First-principles data

| formula | space group | case | theory | remark | result |
|---|---|---|---|---|---|
| CsBF4 (001) surface | Pnma | film 11.5 angstroms in thickness | r2SCAN+D3(BJ)-ATM+SOC | doubtful: it includes the strain energy of another functional's geometry | surface energy 0.16 J/m2 |
| A15 AuNb3 | - | - | HSE12s | - | density of states within about 0.4 eV of the Fermi level 1.055 states/eV per atom |